Simulation summary

NiCu2 [P-3m1], (0001) surface, 12.2 Å film
functional: LDA
density of states within about 0.2 eV of the Fermi energy: 0.609 states/eV per atom